PBEsol on r²SCAN+rVV10 geometries run on F replacing a host O atom at the 180° domain wall lying in the (11-20) plane of ferroelectric LiNbO3 (R3c), the Y wall, charge +1, defect at (0.875, 0.25, 0.625) of the non-polar parent's rhombohedral cell, one defect per 82 Å² of wall (remark: not checked against measurements; uncorrected for its images' field, which can attract the wall) finished: energy barrier for the domain wall to step through the defect in the easier direction = 0.059 eV, ΔE‡ of the domain-wall step through the defect, harder direction = 0.079 eV, largest overall uphill energy for the domain wall to get past the defect, easier of the two directions = 0.222 eV, overall energy barrier for the domain wall to pass the defect, harder direction = 0.258 eV
r²SCAN+rVV10 run on bare copper(111), reaction HfCp(NMe2)3 → C11H22HfN3* + H* (by C-H scission; HfCp(NMe2)3 = (cyclopentadienyl)tris(dimethylamido)hafnium) at a full inhibitor layer of 1-octanethiol (bound by OctSH → C8H17S* + ½ H2; 6.1 per nm²), less one molecule per cell,, 1.48 nm² cell (remark: not checked against measurements; a lower path may exist; a surface atom is drawn up, over an unknown barrier; from a constrained structure, not a true saddle) finished: ΔETS (vs. separated reactants) = 5.39 eV, reaction barrier from the adsorbed state = 5.96 eV, inhibitor-induced shift in transition-state energy (inhibited minus uninhibited surface, each at its best site) = 6.04 eV
CCSD(T)//PBE0-D3(BJ) run on gas-phase reaction GaH2(NEt2) → GaH2(NHEt) + C2H4 (remark: not checked against measurements) finished: 298 K reaction enthalpy = 71.4 kJ mol⁻¹
rev-vdW-DF2//r²SCAN+rVV10 run on (100)-(2×1) Si0.5Ge0.5 with one H on each dimer atom, etch step (*Ge)2(*SiH)GeH + F2(g) → (*Ge)2GeHF + *SiHF (F2 breaking the Ge-Si dimer bond), 1.22 nm² cell (remark: not checked against measurements; one random arrangement of the alloy) finished: ΔE_rxn (separated reactants → product) = -6.79 eV, reaction energy relative to the separated reactants, at the most favorable site found = -6.88 eV
HSE06 hybrid DFT run on V_O near the a-HfO2/a-InGa3Zn2O8 interface, 4.0 Å into the amorphous InGa3Zn2O8 from interface 2, at a site bonded to 1 Ga + 3 In (remark: one site in one model; a metastable level; the glass itself may hold the carrier; the defect moves or rebonds away from this site; includes a wider rearrangement of the stack; not converged with the cell's size; this method missed its lab check; includes rebonding) finished: vertical charge transition level above the VBM of amorphous InGa3Zn2O8 (charge +1 → 0) = 3.44 eV, vertical charge transition level above the VBM of amorphous InGa3Zn2O8 (charge 0 → +1) = 1.50 eV, configuration-coordinate difference ΔQ between the +1 and 0 charge states = 6.2 amu^½ Å
rev-vdW-DF2 run on NH2* dissociation to NH* + H* at the (10-11) surface of ruthenium finished: N–H distance in the transition state, breaking bond = 1.40 Å, magnitude of the imaginary vibrational wavenumber at the saddle point, slab kept rigid = 1094 cm-1, net adsorbate charge at the transition state from Bader analysis = -0.50 e, zero-point energy contribution to the forward activation barrier = -0.19 eV
harmonic transition-state theory on optB88-vdW//rev-vdW-DF2 run on the reaction Al(C2H5)Cl2* → Al(C2H5)Cl* + Cl* on Al/Rh-terminated RhAl(110) (remark: the same calculation in rev-vdW-DF2 missed its lab check on barriers) finished: decadic logarithm of the forward rate coefficient in s⁻¹ at 200 °C = 11.5, decadic logarithm of the forward rate coefficient in s⁻¹ at 300 °C = 11.7, decadic logarithm of the forward rate coefficient in s⁻¹ at 400 °C = 11.8, log10 of the site-normalized backward rate constant in s⁻¹ at unit coverages, 300 °C = 11.6, base-10 logarithm of the reactive sticking coefficient at 300 °C = 0.0
B2GP-PLYP-D3(BJ)//ωB97X-D3(BJ) run on gas-phase dissociative electron attachment e⁻ + GaH(NMe2) → Ga(NMe2) + H⁻ (remark: not checked against measurements) finished: reaction threshold energy from thermochemistry at 0 K = 0.74 eV
r2SCAN meta-GGA run on interstitial N at the coincidence interface of tetragonal MoSi2(110) with N-terminated wurtzite AlN(000-1), one solute atom per 0.71 nm², matched at 4:9 surface cells, rotated by 0.1°, AlN strained by -2.8% and -3.1% (remark: not checked against measurements; an idealized interface, with no sites tried inside the AlN) finished: most negative segregation energy from an interstitial site in bulk MoSi2 (negative if segregation is favoured) = -3.91 eV
r²SCAN ΔSCF on r²SCAN+rVV10 geometries run on (2×1)-reconstructed Si(100) surface with one Si–OH and one Si–H per dimer, all Si–OH on the same side of the row, N atom (in C5H9N2, which has no bond to the surface; bonded to 3 C; one of 2 alike) of reacted 1,3-dimethylimidazol-2-ylidene (turned into C5H9N2 (with H from the slab, with no bond to the surface)), coverage 0.85 per nm² (remark: not checked against measurements; other products may be lower; less sure, as electrons probably drifted into a level that the hole pulls down) finished: core-level N 1s binding-energy shift (relative to N bonded to 3 C in gaseous IMe) = 1.01 eV, final-state (screening) part of the N 1s shift (relative to N bonded to 3 C in gaseous IMe) = -1.29 eV
r²SCAN on r²SCAN+rVV10 geometries run on hydroxylated α-Al2O3(0001) surface with 15.3 bridging OH groups per nm², surface O atom (bonded to H and 2 Al, and to Zr of the adsorbate; level with the adsorbate-free surface's top heavy atom) beside the adsorbed product of the step O-H* + O-ZrCl3* → (O)2ZrCl2* + HCl (earlier: ZrCl4 binds at O-H and loses Cl as HCl), coverage 0.73 per nm² (remark: the product may have lower forms) finished: ground-state Bader charge of O = -1.49 e, Q_Bader of O (final state, incl. core-hole charge) = -1.07 e
optB88-vdW//rev-vdW-DF2 run on CCC adsorption on Ni-terminated δ-Ni2Si(100), axes ordered b < a < c (remark: the same calculation in rev-vdW-DF2 missed its lab check) finished: formation energy (reference species: CH4(g), H2(g)) = 6.29 eV
CCSD(T)//ωB97X-D3(BJ) run on gaseous AlH2(NEtMe), name: (ethylmethylamido)dihydridoaluminium (remark: not checked against measurements; the ion is at best metastable) finished: adiabatic electron affinity EA_ad = -0.05 eV, vertical detachment energy (VDE) of the anion = 0.57 eV
LAK on r²SCAN geometries run on amorphous In-Ga-Zn oxide (In:Ga:Zn = 3:1:1), Ga atom (bonded to 4 O; 3.59 Å from the defect) at interstitial H (charge -1; as a hydroxyl; nearest metals Zn at 2.3 Å, Zn at 2.4 Å, Ga at 2.5 Å, Ga at 2.6 Å and In at 2.6 Å) (remark: such values missed their lab check; a learned potential made the glass; it may ionize in a larger cell; metals trap two of the electrons, and in HSE06 such forms are almost never as stable as charge +1) finished: NQCC C_Q for Ga-71 = -22.9 MHz
rev-vdW-DF2 run on WHOCl3/W(110) adsorption system (remark: this method missed its lab check; some starts fell apart, so it may be short-lived) finished: formation energy (reference phases: W(s), HCl(g), H2O(g), H2(g)) = -5.30 eV
rev-vdW-DF2 run on SiCl2I adspecies on the Si termination of TaSi2(10-12) finished: minimum adsorbate–surface Si–Ta distance = 2.57 Å, minimum adsorbate–surface I–Si distance = 3.09 Å, minimum adsorbate–surface I–Ta distance = 3.10 Å, d(Cl–Si) in the adsorbate = 2.10 Å, d(Si–I) in the adsorbate = 2.72 Å
vdW-DF2 run on PhSH adsorbed on bare TiN(100), coverage 0.86 per nm², intact finished: shortest S-Ti bond length between adsorbate and surface = 2.85 Å
r²SCAN+rVV10 run on (Zn, Ti)-codoped w-AlN with Zn on 16.7% and Ti on 16.7% of cation sites, stress-free, one quasi-random Al32Zn8Ti8N48 cell (remark: this method missed its lab check) finished: εxx^∞ (x ⊥ c) = 5.29, out-of-plane optical dielectric constant (parallel to c) = 5.59
RPBE//rev-vdW-DF2 run on CCHCHC(a) → CHCHC(a) + C(a) on Ir(111) precovered with 3.9 × 10¹⁴ O atoms/cm², 1.03 nm² cell finished: activation barrier relative to the adsorbed reactant = 1.75 eV, reverse barrier referenced to the products adsorbed separately = 0.83 eV, transition-state energy relative to that on the clean surface, both referenced to the gas phase = 0.59 eV
DD-RSH-CAM run on ZrO2 (P42/nmc, tetragonal), Cu_i center (remark: a lower state may be missing; this method missed its lab check on levels) finished: E_ZPL (hole capture, initial charge +1) = 3.71 eV, reorganisation energy λ for hole capture by a centre of charge +1 = 1.47 eV, average phonon energy for hole capture in charge state +1 = 54 meV, lower bound on the electron–phonon coupling strength (Huang–Rhys S) for hole capture at defect charge +1 = 27.1, classical energy barrier for hole capture by multiphonon emission at charge +1 = 0.85 eV, PL peak position for radiative hole capture by the +1 charge state = 2.24 eV
r²SCAN+rVV10//rev-vdW-DF2 run on Ni(CH2CHCH2)Cp adsorbed on Ni(111) (remark: the same calculation in rev-vdW-DF2 missed its lab check) finished: formation energy (against Ni(CH2CHCH2)Cp(g)) = -1.18 eV, formation energy w.r.t. Ni(s) + CH4(g) + H2(g) = 9.72 eV
r²SCAN ΔSCF run on non-crystalline In-Zn oxide of metal composition In:Zn = 1:5, O atom (neighbours Zn at 1.95 Å (which has 4 O), Zn at 2.03 Å (4 O), Zn at 2.07 Å (4 O), In at 2.14 Å (4 O); 2.54 Å from the defect) at an O vacancy holding one H (charge +1; as H on metal; the missing O was bonded to 1 In and 4 Zn; nearest metals Zn at 1.8 Å, Zn at 2.2 Å, In at 2.2 Å, Zn at 2.6 Å and Zn at 2.7 Å) (remark: not checked against measurements; a learned potential made the glass; without the cell's charged background, about 0.2 eV higher per unit of positive charge) finished: O 1s core-level binding energy shift relative to the O average in the defect-free film = 0.19 eV
PBEsol ΔSCF on r²SCAN+rVV10 geometries run on (101) surface of α-cristobalite SiO2 with a single-silanol density of 4.9 nm⁻², Hf atom (in C12H29HfN3; bonded to 3 N, and to 2 O of the surface) of the adsorbed product of the step O-Hf(NEt2)3* + H → O-Hf(NEt2)2(NEtCHMe)* + H2 (earlier: Hf(NEt2)4 binds at O-H and loses NEt2 as HNEt2), coverage 0.61 per nm² (remark: not checked against measurements; the product may have lower forms; less sure for a transition metal in a compound) finished: core-level Hf 4f7/2 binding-energy shift (relative to Hf bonded to 4 N in gaseous Hf(NEt2)4) = 0.73 eV
ωB97M-V//ωB97X-D3(BJ) run on the gas-phase dissociation n-C3F7I → C2F5 + CF2I, parent molecule: heptafluoro-1-iodopropane (remark: not checked against measurements) finished: bond cleavage energy at 0 K = 3.74 eV
PBE0-D3(BJ)//ωB97X-D3(BJ) run on gas-phase dissociative ionization e⁻ + InCl2(OEt) → InCl2 + OEt⁺ (rearranged) + 2 e⁻ (remark: not checked against measurements) finished: reaction threshold energy from thermochemistry at 0 K = 9.07 eV
RPBE//rev-vdW-DF2 run on C adatom on Mo(110) already carrying 7.1 CO species/nm², 1.12 nm² cell (remark: the same calculation in rev-vdW-DF2 missed its lab check on clean surfaces; the layer rearranges into a higher form than its reference, and a lower one may exist) finished: formation energy (reference species: CH4(g), H2(g)) = 1.71 eV, ΔΔE_ads vs. clean surface (positive = weaker binding) = 0.43 eV
r2SCAN meta-GGA run on a-Ga2O3, O atom (bonded to 3 Ga; 3.12 Å from the defect) at interstitial H (charge +1; as a hydroxyl; nearest metals Ga at 2.4 Å, Ga at 2.5 Å, Ga at 2.8 Å, Ga at 3.3 Å and Ga at 3.3 Å) (remark: not checked against measurements; a learned potential made the glass; includes a lasting rearrangement of the glass; without the cell's charged background, about 0.2 eV higher per unit of positive charge; with the core hole its sign may differ) finished: initial-state contribution to the O 1s binding energy shift from the average over O atoms in the defect-free film = 0.51 eV, O 1s binding energy shift without final-state effects, relative to the same atom in the absence of the defect = 0.02 eV
HSE06 ΔSCF on r²SCAN+rVV10 geometries run on aminated monoclinic HfO2(001) with 3.8 × 10¹⁴ cm⁻² bridging NH2 and 3.8 × 10¹⁴ cm⁻² bridging OH, C atom (in C6H18HfN3; bonded to 3 H and N; one of 6 alike) of the adsorbed product of the step N-H* + Hf(NMe2)4 → N-Hf(NMe2)3* + HNMe2, coverage 0.95 per nm² (remark: not checked against measurements; the surface is metastable, as it has a lower form; the product may have lower forms) finished: ΔEB(C 1s) vs. C bonded to 3 H and 1 N in Hf(NMe2)4(g) = -1.22 eV
DFT (PBEsol) run on CuAl (C2/m, monoclinic), randomly distributed substitutional Al on Cu sites, 12.0 per 100 lattice sites, or 24% of the Cu sites finished: g(EF), electronic density of states per atom at the Fermi level = 0.29 states/(eV atom)
ωB97M-V/SMD//B3LYP-D4 run on first transition state in the aqueous oxidation of the Ge-Si bond of GeH(GeH3)2-SiH3 (a cluster model of SiGe) by H2O2, 3 further explicit waters, etchant at 1 mol/L, multistep oxidation; at this point: Si-O forms and 2 H transfers finished: WBI of the Ge–Si bond to the leaving group = 0.91, intrinsic atomic orbital partial charge on the central germanium atom = -0.06 e, intrinsic atomic orbital (IAO) charge of the departing silicon = 0.56 e
B2GP-PLYP-D3(BJ)//ωB97X-D3(BJ) run on gaseous Rh(OMe), name: methoxorhodium (remark: not checked against measurements) finished: IP_vert = 8.05 eV, adiabatic ionization potential with rearrangement of the cation = 7.01 eV, VEA = 0.85 eV
r²SCAN on HSE06 geometries run on beta-Si3N4 (P63/m, hexagonal), Ti_Si center, charge -1, spin 1/2, about Cs symmetry, nucleus: Si with 4 N at 1.67 to 1.74 Å, 2.99 Å from the atom with the most spin, mean of 2 alike finished: Voronoi atomic spin population ρ = 0.009 electrons